Q: What does r2SCAN+rVV10 give for Au6CsRb3S5 [P31m]?
A: The quadrupole coupling size (Rb) is 7.15 MHz and the highest NQR line (Rb) is 3.99 MHz.